DFT results

K<sub>2</sub>Ga<sub>2</sub>O<sub>9</sub>P<sub>2</sub> (P-1) | r²SCAN shifted to the HSE06 gap | refractive index at 589 nm (at 17° from a) 1.56 | refractive index at 589 nm (at 38° from b) 1.57 | refractive index at 589 nm (at 59° from b) 1.58
Sn<sub>2</sub>Pd<sub>4</sub>Ca (I4/mcm) | DFT-r2SCAN | bulk modulus 115 GPa
ZrNbFe2 (Fm-3m) | DFT-r2SCAN | interband ε2 (0.5 eV) 80 | interband ε2 (0.75 eV) 52 | interband ε2 (1 eV) 35 | interband ε2 (1.25 eV) 30 | interband ε2 (1.5 eV) 29 | interband ε2 (2 eV) 29
GaZnAu<sub>2</sub>Y (I-4m2) | DFT-r2SCAN | states at the Fermi level per eV per atom of its element (Y 4d) 0.71 | states at the Fermi level per eV per atom of its element (Au 5d) 0.083 | states at the Fermi level per eV per atom of its element (Zn 3d) 0.009 | states at the Fermi level per eV per atom of its element (Ga 4s) 0.057 | states at the Fermi level per eV per atom of its element (Ga 4p) 0.61
PrAlH6 (R-3m) | DFT-r2SCAN | mean electron effective mass 0.32 m_e
Ag<sub>2</sub>ZnC<sub>2</sub>O<sub>6</sub> (R-3) | DFT-r2SCAN | bulk modulus 99 GPa
NiMgY (P-62m) | DFT-r2SCAN | calculated band gap 0.00 eV
Ru<sub>2</sub>CoCsO<sub>8</sub> (R-3) | r²SCAN+U | spin polarisation at Fermi level -100 %